{"formula": "Cr2MoVN4", "sg": "P3m1, #156", "case": "+0.8% biaxial strain in the (0001) plane", "xc": "HSEsol+SOC", "density of states within about 0.2 eV of the Fermi level [states/eV per atom]": 0.324, "energy relative to the unstrained cell [meV/atom]": 2.857, "mean in-plane stress, positive in tension [GPa]": 6.598}
{"formula": "rock-salt NbC", "sg": "Fm-3m", "case": "+2% biaxial strain in the (110) plane", "xc": "DFT (r2SCAN)", "density of states within about 0.2 eV of the Fermi level [states/eV per atom]": 0.365, "mean Fermi velocity [10⁵ m/s]": 8.129, "Drude plasma energy (mean over directions) [eV]": 7.481, "resistivity times mean free path, ρλ (mean over directions) [10⁻¹⁶ Ω m²]": 7.304, "mean in-plane stress, positive in tension [GPa]": 11.71}
{"formula": "TaNbZnNi", "sg": "P4mm, #99", "xc": "rSCAN", "density of states within about 0.2 eV of the Fermi level [states/eV per atom]": 0.796, "mean Fermi velocity [10⁵ m/s]": 3.477}
{"formula": "Sc2MnAuC", "sg": "P4/mmm, #123", "xc": "DFT (r2SCAN)", "remark": "not the ground state", "density of states within about 0.2 eV of the Fermi level [states/eV per atom]": 0.400, "spin polarisation near the Fermi level [%]": 21.68, "largest spin moment on one atom [μB]": 3.262}
{"formula": "BaPt3P", "sg": "P4mm, #99", "case": "on the lattice of SrPt3P", "xc": "DFT (r2SCAN)", "density of states within about 0.2 eV of the Fermi level [states/eV per atom]": 0.559, "Drude plasma energy (mean over directions) [eV]": 4.190, "Drude plasma energy (in the basal plane) [eV]": 3.664, "Drude plasma energy (along c) [eV]": 5.081, "resistivity times mean free path, ρλ (mean over directions) [10⁻¹⁶ Ω m²]": 15.07, "resistivity times mean free path, ρλ (in the basal plane) [10⁻¹⁶ Ω m²]": 17.44}
{"formula": "Ca2Rh3Ni", "sg": "R-3m", "case": "+2% uniaxial strain along [1-100]", "xc": "WC", "density of states within about 0.2 eV of the Fermi level [states/eV per atom]": 0.918}
{"formula": "NbMo2", "sg": "Cmmm, #65", "case": "on the lattice of WMo2", "xc": "LAK", "density of states within about 0.2 eV of the Fermi level [states/eV per atom]": 0.469}
{"formula": "LaNiGe", "sg": "I41md", "case": "on the lattice of LaIrGe", "xc": "DFT (r2SCAN)", "density of states within about 0.2 eV of the Fermi level [states/eV per atom]": 0.811, "Drude plasma energy (mean over directions) [eV]": 2.680, "Drude plasma energy (in the basal plane) [eV]": 2.902, "Drude plasma energy (along c) [eV]": 2.167, "resistivity times mean free path, ρλ (mean over directions) [10⁻¹⁶ Ω m²]": 19.33, "resistivity times mean free path, ρλ (in the basal plane) [10⁻¹⁶ Ω m²]": 15.69}
{"formula": "PdMn8", "sg": "I4/mmm, #139", "case": "on the lattice of PdNi8", "xc": "HISS", "density of states within about 0.2 eV of the Fermi level [states/eV per atom]": 0.565}
{"formula": "Sr4Zn", "sg": "I4/mmm, #139", "xc": "AM05", "density of states within about 0.2 eV of the Fermi level [states/eV per atom]": 0.744}
{"formula": "Sc3ZnN", "sg": "P63/m, #176", "xc": "DFT (r2SCAN)", "density of states within about 0.2 eV of the Fermi level [states/eV per atom]": 0.335}
{"formula": "Ti5Al2", "sg": "C2/m", "case": "at 6 GPa", "xc": "DFT (LDA)", "density of states within about 0.2 eV of the Fermi level [states/eV per atom]": 1.045}